DFT results

According to DFT (PBEsol), the (001) surface of EuNiSi2 (Cmcm) (6.0 Å film) (remark: not the ground state) has a mean distance to the nearest neighbour of 2.482 Å, a distance between the film's outermost nuclei of 4.207 Å and a shortest distance between two atoms of 2.266 Å.
At the rev-vdW-DF2 level, ZnGaBi (F-43m) (remark: doubtful: it includes the strain energy of another functional's geometry) shows an energy of formation of 0.1 eV/atom.
At the r2SCAN meta-GGA level, K3RbGe2I8 (Amm2) shows an energy of formation of -1.2 eV/atom.
According to HSE06 hybrid DFT, a neutral P vacancy (next to 1 Nb, 4 P and 4 Ta) in TaNbSi2P2 (P4mm) (24-atom cell) has a density of states within about 0.4 eV of the Fermi level of 0.194 states/eV per atom.
At the SevenNet-l3i5 (machine-learned potential) level, manganese on the magnesium site (4-fold site) in β′-Mg9Si5 (on 1 of 18 sublattice sites) shows a substitution energy of 0.4 eV.
At the HSE12s level, scandium on the hafnium site in trigonal HfTa5C6 (P-3m1) (on 1 of 4 sublattice sites) shows a density of states within about 0.4 eV of the Fermi level of 0.250 states/eV per atom.
At the HISS level, iron on the aluminum site (site 2 of 2) in grossite (monocalcium dialuminate) (on 1 of 16 sublattice sites) shows a calculated widest gap near the Fermi level of 5.727 eV, a calculated gap between filled and empty levels of 5.727 eV, a net spin moment of the cell of 5 μB and a largest spin moment on one atom of 4.017 μB.
At the SevenNet-0 (machine-learned potential) level, monoclinic Mo4Pd7Pt (C2) shows a highest zone-centre vibration of the computed cell of 201.5 cm⁻¹ and an energy of mixing from MoPt2 and MoPd2 in the Immm structure of -18.06 meV/atom.
At the DFT (PBEsol) level, trigonal CrV2MoN4 (P3m1) shows a volume of 9 Å³/atom.
At the OFR2 level, Au3Ag2In (Pmmn) shows a density of states within about 0.4 eV of the Fermi level of 0.278 states/eV per atom.
According to DFT (PBEsol), lead on the barium site in rhombohedral barium carbodiimide (R-3c) (on 1 of 12 sublattice sites) has a substitution energy of 3.9 eV.
At the OFR2 level, a neutral cadmium vacancy (site 1 of 2) in orthorhombic Mg2Cd3S5 (Imm2) (30-atom supercell, elemental reference states) (remark: doubtful: it includes the strain energy of another functional's geometry) shows a defect formation energy of 4.4 eV.
At the HSE06 hybrid DFT level, a neutral Se-on-Ag antisite (site 2 of 3) in Ag5SnSe6 (C2/m) (36-atom cell) shows a density of states within about 0.4 eV of the Fermi level of 0.290 states/eV per atom.
At the HSE06 hybrid DFT level, a slab model of the (100) surface of VCo4Ga3 (approximately 8 Å thick, {110} in cubic notation, with ruthenium replacing the outermost cobalt) shows a work function of 4.7 eV.
At the HSE06 hybrid DFT level, vanadium on the zirconium site in triclinic ZrTaO4 (P-1) (on 1 of 6 sublattice sites) (remark: doubtful: the result may have an error that comes from the set-up or the analysis) shows a spin polarisation near the Fermi level of 60.16 % and a net spin moment of the cell of 0.982 μB.
According to r2SCAN meta-GGA, bismuth on the niobium site in orthorhombic NbPt2 (Immm) (on 1 of 9 sublattice sites) has a lattice constant a of 2.822 Å, a lattice constant b of 4.004 Å, a lattice constant c of 8.556 Å, a mean distance from the doped site to its 12 nearest neighbours of 2.895 Å and a change in volume per atom of 1.863 %.
At the PBEsol+D3 level, a slab model of the (110) surface of In2PSb (around 9 Å in thickness) shows a calculated smallest direct gap of 1.106 eV.
At the DFT (PBEsol) level, cubic Sc6Si2C (Fm-3m) shows a volume of 18 Å³/atom.
According to SCAN+rVV10, gallium on the aluminum site in cubic HfTiAl4 (F-43m) (on 1 of 32 sublattice sites) (remark: doubtful: it includes the strain energy of another functional's geometry) has a substitution energy of -0.2 eV.
According to r2SCAN meta-GGA, scandium on the tantalum site in orthorhombic Ti2TaRuAl4 (Pmm2) (on 1 of 4 sublattice sites) has a density of states within about 0.4 eV of the Fermi level of 0.646 states/eV per atom.
At the HSE06 hybrid DFT level, the (10-10) trigonal ScZr2N3 surface (P-3m1) (8.3 Å slab) shows a work function of 4.0 eV.
At the BEEF-vdW level, the (1 0 0) orthorhombic Ti2Cu3Al surface (Cmmm) (6.2 Å slab) (remark: doubtful: it includes the strain energy of another functional's geometry) shows a surface energy of 1.6 J/m2.
According to HSE06 hybrid DFT, the (1 1 0) tetragonal WMoAl2 surface (P4mm) (9.1 Å slab) has a work function of 4.5 eV.
At the DFT (PBEsol) level, yttrium on the lanthanum site in hexagonal LaTiGe3 (P63/mmc) (on 1 of 6 sublattice sites) shows a density of states within about 0.4 eV of the Fermi level of 0.317 states/eV per atom.
According to PBEsol+DMFT, palladium on the platinum site in rhombohedral Ca2Pt3Sn (R-3m) (on 1 of 12 sublattice sites) has a largest lasting moment of a d shell in the paramagnet of 0.012 μB and a largest instantaneous moment of a d shell of 0.611 μB.
At the DD-PBE0 level, trigonal Y2SSeH2 (P-3m1) shows a calculated widest gap near the Fermi level of 2.759 eV and a calculated gap between filled and empty levels of 2.759 eV.
At the rVV10 level, monoclinic Mo5S6Se4 (Cm) shows a shear modulus (Hill average) of 32.62 GPa, a Young's modulus (Hill average) of 81.30 GPa and a Poisson's ratio (Hill average) of 0.246.
According to DFT (PBEsol), the (0 1 0) monoclinic Mg5VO6 surface (C2/m) (13.4 Å slab) (remark: doubtful) has a net moment of 0.2 μB/atom.
According to MACE-MPA-0 (machine-learned potential), rhenium on the manganese site (site 1 of 3) in rhombohedral MnGa (R-3m) (on 1 of 13 sublattice sites) has a substitution energy of 0.6 eV.
At the r2SCAN+D3(BJ)-ATM+SOC level, Pd substituting for Sb in rhombohedral Sb2Te3 (R-3m) (1 in 14) (remark: doubtful: it includes the strain energy of another functional's geometry) shows a substitution energy of 0.2 eV.
According to HSE06 hybrid DFT, carbon on the zinc site (site 2 of 2) in alpha-trizinc divanadate (on 1 of 6 sublattice sites) has a calculated gap between filled and empty levels of 2.514 eV.
According to DFT (PBEsol), a neutral nickel vacancy in tetragonal Nb3Ni2 (I4/mmm) (periodic cell with 25 atoms) has a density of states within about 0.4 eV of the Fermi level of 0.989 states/eV per atom.